PBEsol predicts that the band of the antisymmetric deformation of CH3 bonded to Si (4 modes per cell) at the reacting site after the step O-H* + SiMe3Cl → O-SiMe2Cl* + CH4 on SiO₂(101) (α-cristobalite, 4.9 single silanols/nm²) (1.6 nm² cell) (remark: not checked against measurements; the product may have lower forms) has an IR intensity per cell with the field normal to the surface of 10 km/mol.
rev-vdW-DF2 predicts that the band of the Si-O stretch of O bonded to two Al and Si (mixed with the skeletal bend at Si bonded to two C, N and O; one mode per cell) at the reacting site after the step O-H* + SiMe2(NMe2)2 → O-SiMe2(NMe2)* + HNMe2 on hydroxylated α-Al₂O₃(0001) surface with 15.3 bridging OH groups per nm² (1.4 nm² cell) (remark: not checked against measurements; the product may have lower forms) has an IR intensity per cell with the field normal to the surface of 160 km/mol.